Os2Al3 (I4/mmm, no. 139), unsupported 0.67-nm-thick nanosheet with (101) faces, made, 11 atomic planes, both surfaces truncated at the Al plane 0.59 Å above the next Al plane, current in the [1-1-1] direction at 300 K by PBEsol + non-self-consistent spin-orbit coupling on rescaled r²SCAN geometries (remark: not checked against measurements) → width-normalised Sharvin conductance G_Sh/W 3.24 G₀/nm, ballistic conductance per unit cross-sectional area 0.376 ×10¹⁵ S/m², area-normalized ballistic conductance relative to bulk 1.30, CRTA conductivity divided by the bulk value at identical τ 1.10
Ru (P63/mmc), Sb on Ru's site at the basal ⟨a⟩ edge dislocation, Burgers vector 1/3⟨11-20⟩, line along ⟨1-100⟩, glide plane (0001), one defect per 9.3 Å of line by RPBE on PBEsol geometries (remark: the same calculation in r2SCAN missed its lab check in other metals) → binding energy to the dislocation (positive = attractive) 1.98 eV
magnesium and zirconium co-doped AlN, hexagonal BN-like polymorph with planarity enforced, 8.33% and 8.33% of cation sites respectively, film constrained in plane to the (0001) net of the wurtzite phase, equibiaxial strain -1%, alloy modeled by one Al40Mg4Zr4N48 SQS by HSE06 on r²SCAN+rVV10 geometries (remark: not checked against measurements) → highest occupied level with respect to that of the wurtzite film, using the anions for alignment 1.25 eV, lowest unoccupied level with respect to that of the wurtzite film, using the anions for alignment 0.24 eV
initially clean MgO(100) with 5.7 nm⁻² of O replaced, each by 2 Cl, reaction O(surface) + Cl2(g) → 2 Cl(surface) + 1/2 O2(g), lateral cell area of 1.41 nm² by rev-vdW-DF2//r²SCAN+rVV10 (remark: not checked against measurements; a rebuilt layer, which a real surface needn't reach) → mean energy change of the reaction on going from zero to this coverage -0.28 eV
amorphous Ga-Zn oxide (Ga:Zn = 1:5), O atom (bonded to 3 Ga; 3.98 Å from the defect) at interstitial H (charge +1; as a hydroxyl; nearest metals Zn at 2.4 Å, Ga at 2.5 Å, Zn at 2.6 Å, Ga at 2.6 Å and Zn at 2.8 Å) by LAK on r²SCAN geometries (remark: such values missed their lab check; a learned potential made the glass) → ¹⁷O quadrupole coupling constant (C_Q) 4.12 MHz
amorphous In-Zn-O with In:Zn = 2:1, Zn atom (neighbours O at 1.92, 1.96 and 2.01 Å; nearest metal In at 2.73 Å; 1.93 Å from the defect) at an O vacancy with one H 2.6 Å away (charge 0; as H on metal; the missing O was bonded to 3 In and 1 Zn; the metals nearest to the vacant site are In at 1.8 Å, Zn at 1.9 Å, In at 2.2 Å, In at 2.7 Å and In at 3.4 Å) by HSE06 on r²SCAN geometries (remark: not checked against measurements; a learned potential made the glass; the structure isn't a minimum in HSE06; it may ionize in a larger cell; the isotropic part lacks core polarization; this form is never the stable one in HSE06) → isotropic HFCC of ⁶⁷Zn 146 MHz, smallest-magnitude ⁶⁷Zn A-tensor principal component 133 MHz, ⁶⁷Zn hyperfine principal value (intermediate in magnitude) 139 MHz, zinc-67 principal hyperfine parameter A of largest magnitude 165 MHz
reaction MoCp2Cl2(g) + CH3OH(g) → Mo(s) + 2 CpH(g) + CO(g) + 2 HCl(g) by optB88-vdW//rev-vdW-DF2 (remark: this method missed its lab check, putting depositions too far uphill) → electronic energy of reaction 2.81 eV, reaction Gibbs energy at 200 °C with all gaseous species at partial pressures of 1 bar 0.21 eV, reaction Gibbs energy at 300 °C with all gaseous species at partial pressures of 1 bar -0.25 eV, reaction Gibbs energy at 400 °C with all gaseous species at partial pressures of 1 bar -0.71 eV
Ge dangling bond backed by two Si and one Ge near the interface of SiO2 on relaxed Si0.75Ge0.25(001), 1.4 Å into the Si0.75Ge0.25 from interface 1, total charge 0, reaction: Ge• + H2O → Ge-OH + H by HISS (remark: one path at one site in one model; the bonds that change differ from those named; the released atom ends up bonded, not free; the products have a lower arrangement; not checked against measurements) → ΔE_FS vs. DB⁰ + H2O(g) 1.03 eV
gaseous HfClBr2, name: dibromochlorohafnium by G0W0@ωB97X-D3(BJ)//ωB97X-D3(BJ) (remark: not checked against measurements) → binding energy of occupied level 1, counted from the highest, with levels of like energy grouped 7.9 eV, binding energy of occupied level 2, counted from the highest, with levels of like energy grouped 11.2 eV, binding energy of occupied level 3, counted from the highest, with levels of like energy grouped 11.6 eV, binding energy of occupied level 4, counted from the highest, with levels of like energy grouped 12.1 eV, binding energy of occupied level 5, counted from the highest, with levels of like energy grouped 12.6 eV, binding energy of occupied level 6, counted from the highest, with levels of like energy grouped 12.7 eV
amorphous Ga-Zn-O with Ga:Zn = 1:1, Zn atom (bonded to 4 O; 2.95 Å from the defect) at an O vacancy (charge +2; the missing O was bonded to 3 Ga; nearest metals Ga at 1.8 Å, Ga at 2.2 Å, Ga at 2.5 Å, Zn at 2.9 Å and Zn at 3.8 Å) by r2SCAN meta-GGA (remark: such values missed their lab check; a learned potential made the glass; includes a lasting rearrangement of the glass) → ⁶⁷Zn quadrupole coupling constant (C_Q) -23.7 MHz, asymmetry η_Q of the quadrupole coupling tensor 0.55
In2O3 in the amorphous phase, O atom (bonded to 3 In; 3.65 Å from the defect) at interstitial H (charge -1; as a hydroxyl; nearest metals In at 2.3 Å, In at 2.7 Å, In at 2.7 Å, In at 2.8 Å and In at 3.1 Å) by HSE06 on r²SCAN geometries (remark: such values missed their lab check; a learned potential made the glass; it may ionize in a larger cell; metals trap two of the electrons, and in HSE06 such forms are almost never as stable as charge +1; includes a lasting rearrangement of the glass) → ¹⁷O quadrupole coupling constant (C_Q) 4.85 MHz
(0001)-oriented wurtzite Al0.67Sc0.33N between short-circuited titanium-terminated TiN(111) electrodes, 8 cation planes thick, ordered alloy with zigzag chains of the rarer cation, rock-salt TiN strained to fit the film, single domain, with Mg in place of all the outermost cations at its top interface by LDA on r²SCAN+rVV10 geometries (remark: not checked against measurements; the electrode is strained by up to 5.6%; an interface reacted) → up-minus-down polarization difference in n-type SBH, averaged over both electrodes -0.75 eV, excess energy of the P↑ state over the P↓ state 0.02 J/m^2